Computed values

Hf2ZrTiTe8 (space group C2/m), ultrathin sheet, N = 2 layers
functional: rVV10
density of states within about 0.2 eV of the Fermi level: 0.317 states/eV per atom

Sc3Pd2Cu (space group P4/mmm)
functional: r²SCAN
density of states within about 0.2 eV of the Fermi level: 0.621 states/eV per atom

Y3Fe2B2N3(100) surface (space group I4/mmm), film 5.1 angstroms in thickness
functional: PBEsol
density of states within about 0.2 eV of the Fermi level: 0.539 states/eV per atom
spin polarisation near the Fermi level: -12.61 %
largest spin moment on one atom: 2.051 μB

AlTiSiN (space group P63mc)
functional: LDA
density of states within about 0.2 eV of the Fermi level: 0.603 states/eV per atom

Fe2Pd6Cu (space group Fmmm)
functional: optB88-vdW
density of states within about 0.2 eV of the Fermi level: 0.816 states/eV per atom
spin polarisation near the Fermi level: -65.38 %
largest spin moment on one atom: 3.204 μB

Hf2AlB6(10-10) surface (space group P6/mmm), film 13.9 angstroms in thickness
functional: optB88-vdW
density of states within about 0.2 eV of the Fermi level: 0.288 states/eV per atom

La2Au2Al (space group P4/mbm)
functional: r²SCAN
density of states within about 0.2 eV of the Fermi level: 0.661 states/eV per atom

LaRuIrP2(100) surface (space group P4/nmm), film 4.2 angstroms in thickness
functional: r²SCAN
remark: doubtful
density of states within about 0.2 eV of the Fermi level: 0.686 states/eV per atom

AsP (space group P2/m)
functional: optB88-vdW
density of states within about 0.2 eV of the Fermi level: 0.150 states/eV per atom

NiAgCu2(100) surface (space group I4/mmm), film 5.6 angstroms in thickness
functional: r²SCAN
remark: doubtful
density of states within about 0.2 eV of the Fermi level: 0.519 states/eV per atom

Ti2VSi3(010) surface (space group Amm2), film 7.5 angstroms in thickness
functional: r²SCAN
density of states within about 0.2 eV of the Fermi level: 0.644 states/eV per atom

Hf3Cr2N5(001) surface (space group I4/mmm), film 10.9 angstroms in thickness
functional: r2SCAN+rVV10
density of states within about 0.2 eV of the Fermi level: 0.319 states/eV per atom
spin polarisation near the Fermi level: 18.89 %
largest spin moment on one atom: 2.863 μB